detailed balance with unit sticking on rev-vdW-DF2 gives HiPr-amd adsorbed on Al/Cu-terminated η2-CuAl(001) (axes b < c < a) (HiPr-amd: N,N'-diisopropylacetamidine) (remark: this method missed its lab check on binding energies) a lg(k_des/s⁻¹) at T = 200 °C of 0.0, a lg(k_des/s⁻¹) at T = 300 °C of 3.5 and a lg(k_des/s⁻¹) at T = 400 °C of 6.0.

detailed balance with unit sticking on r²SCAN+rVV10//rev-vdW-DF2 predicts that AlHBr2 on Al-terminated D0₂₃-ZrAl3(110) (remark: the same calculation in rev-vdW-DF2 missed its lab check on binding energies) has a lg(k_des/s⁻¹) at T = 200 °C of -9.0, a lg(k_des/s⁻¹) at T = 300 °C of -4.5 and a lg(k_des/s⁻¹) at T = 400 °C of -1.3.